Task: estimate the DFT-PBEsol result for a (001)-oriented Si surface (space group C2/m, monoclinic) (hydrogen-terminated film, 11.0 Å thick).
Answer: ionization potential (IP) 4.95 eV

Task: estimate the DFT-PBEsol result for a (001)-oriented alpha-cristobalite SiO2 surface (space group P4_12_12, tetragonal) (5.3 Å thick).
Answer: ionization potential (IP) 7.69 eV
As measured, SiO2 (amorphous) has an ionisation energy of 9.4 eV.

Q: What does PET-MAD-S 1.6+D3(BJ) (machine-learned potential) give for Mg2SnBr6 (space group C2/m, monoclinic) (remark: without LO-TO splitting)?
A: The ω_max(Γ) is 283 1/cm.

Task: estimate the PW91 result for the (11-20) surface of SnSi4C3Ge2 (space group P3m1) (6.9 Å film) (remark: doubtful).
Answer: density of states within about 0.2 eV of the Fermi energy 0.156 states/eV per atom

Task: estimate the DFT-PBE result for C substituting for N (next to 3 Si) in Ge3Si3N8 (space group P-6) (12.5% C) (remark: doubtful).
Answer: total spin magnetic moment of the cell 0.111 Bohr magnetons and maximum site-projected spin moment 0.047 Bohr magnetons

Q: What does DFT-PBE give for a (010)-oriented Bi3Sb surface (space group Cm, monoclinic) (9.1 Å thick)?
A: The E_vac − E_CBM is 4.16 eV.

Task: estimate the DFT-HSE06 result for a (110) film of Na2HgO2 (about 7 Å thick).
Answer: calculated minimum vertical band gap 3.421 eV

Task: estimate the DFT-PBEsol result for a (100)-oriented ordered Ga0.2Al0.8Sb surface (space group Imm2, orthorhombic) (4.4 Å thick).
Answer: E_vac − E_CBM 3.79 eV

Task: estimate the DFT-PBE result for CoAuSi4 (space group C2/m) (under -0.8% of biaxial strain in the (10-10) plane (on the ordered crystal's own axes)).
Answer: density of states within about 0.4 eV of the Fermi energy 0.348 states/eV per atom

Task: estimate the PET-OMat-S (machine-learned potential) result for a (11-20)-oriented InCu2Sb surface (space group P-6m2, hexagonal) (6.3 Å thick).
Answer: surface formation energy 0.76 J/m²

Task: estimate the DFT-PBE result for a (10-10)-oriented CoCuSn2 surface (space group P-3m1, trigonal) (13.8 Å thick) (remark: doubtful: it includes the strain energy of another functional's geometry).
Answer: surface formation energy 1.03 J/m²

Q: What does HSE06@PBE give for a (11-20)-oriented ordered Ga0.5Al0.5N surface (space group P3m1, trigonal) (4.7 Å thick)?
A: The ionization potential (IP) is 6.32 eV.

Q: What does DFT-PBEsol give for NbTa2TiO8 (space group P-1, triclinic) (remark: doubtful: the cell and its end members may not have kept one structure)?
A: The energy relative to the composition-weighted average of NbTi3O8 and NbTa3O8 in their C2/m forms is -14.40 meV atom⁻¹.

Task: estimate the DFT-PBEsol result for a (001)-oriented MoPt2-type VNi2 surface (14.8 Å thick) (remark: doubtful: it includes the strain energy of another functional's geometry).
Answer: surface formation energy 3.11 J/m²

Q: What does DFT-PBEsol give for NaCl-type KI?
A: The ε_∞ (isotropic average) is 2.949, the mean long-wavelength refractive index is 1.717 and the refractive index difference n_e − n_o is 0.000.
In experiments on KI (Fm-3m), the electronic permittivity is 2.69 (rock-salt, square of optical refractive index) and the refractive index is 1.68 (rocksalt, single crystal).

Q: What does DFT-PBEsol give for corundum-type In2O3?
A: The heat of formation is -1.66 eV/atom.
In experiments on In2O3 (R-3c), the formation enthalpy is -925.92 kJ/mol (α, 298 K).